Computed values

Formula & Space group & Case & Method & Result \\
\hline
InTe & - & sheet, +1% biaxial strain in its plane & LDA & lowest optical phonon at the zone centre (negative if imaginary) 31.48 cm⁻¹ \\
GeSi11 & Pmm2 & - & r2SCAN & calculated band gap 0.8 eV \\